Simulation summary

* Si, point defect Co_i, charge state +1, 2 unpaired electrons: r2SCAN meta-GGA onsite force constant Φii of the cobalt atom along any direction 4.6 eV/Å²